At the DFT-r2SCAN level, Y2Fe3CoGe4 in C222 (remark: the magnetic order is undecided) shows a net magnetic moment of 0.0 μB/atom.
According to r2SCAN+rVV10, NiAu2As2 in P21/c has a density of 11.83 g/cm³, an energy above competing phases of 89 meV/atom, a cohesive energy of 3.82 eV/atom and a states at Fermi level of 0.26 per eV per atom.